{"formula": "Al5BAs6", "sg": "#156", "xc": "GGA-PBEsol", "ΔE_f [eV per atom]": -0.24}
{"formula": "ordered Ta0.5Nb0.5O2", "sg": "#65", "xc": "GGA-PBE", "ΔE_f [eV per atom]": -2.52}
{"formula": "ZrMo3Fe3Si6", "sg": "#35", "xc": "PET-OMat-S (machine-learned potential)", "remark": "not the ground state", "ΔE_f [eV per atom]": -0.33}
{"formula": "LaIr3Si2", "sg": "#191", "xc": "SevenNet-l3i5 (machine-learned potential)", "ΔE_f [eV per atom]": -0.96}
{"formula": "Ta4Ge3C", "sg": "#215", "xc": "GGA-PBE", "ΔE_f [eV per atom]": 0.68}
{"formula": "AlBNSb", "sg": "#187", "xc": "PET-MAD-S 1.6+D3(BJ) (machine-learned potential)", "ΔE_f [eV per atom]": 0.28}
{"formula": "Sr4Bi2O", "sg": "#139", "xc": "LAK", "remark": "doubtful: it includes the strain energy of another functional's geometry", "ΔE_f [eV per atom]": -1.59}
{"formula": "LiAuS2", "sg": "#58", "xc": "MACE-MPA-0 (machine-learned potential)", "ΔE_f [eV per atom]": -0.48}